Q: What does DFT-r2SCAN give for amorphous indium silicon oxide (In:Si = 14:1 in atomic ratio) with interstitial hydrogen (152-atom supercell, sample 6) (remark: a learned potential made the glass; not checked against measurements)?
A: The site-averaged energy over all O sites above the lowest-energy form found, q = +1 is 0.91 eV and the energy standard deviation across all O sites, charge +1 is 0.45 eV.